TlV2Te4 in C2/m; r2SCAN+rVV10 (remark: the magnetic order is undecided); largest atomic magnetic moment: 1.96 μB; saturation magnetisation μ_0M_s: 0.00 T; absolute value of the spin polarization at E$_{F}$: 0.00 %; lowest energy among non-FM spin configurations, referenced to FM: -5 meV per magnetic atom